Simulation summary

Compound  Case  Method  Remark  Log10 of the uptake rate on W(110) over that on SiO2 (250 °C)  Log10 of the uptake rate on W(110) over that on SiO2 (400 °C)
bare W(110) as against amorphous SiO2 with 4.1 × 10¹⁴ OH/cm²  initial uptake of MoCl5 after the inhibitor dichlorodimethylsilane (100 Pa; a full layer wherever it stays), P_prec = 10 Pa  transition-state theory on optB88-vdW//r2SCAN+rVV10 (no better than guessing on published processes)  r2SCAN+rVV10 missed its lab check on sticking probabilities; first steps on ideal surfaces, not a film's selectivity; one patch of a glass that a learned potential made; the slab has a lower form; this approach missed its lab check on selectivity; uptake on SiO2 may be too low; uptake on W(110) may be too high  0.0  10.7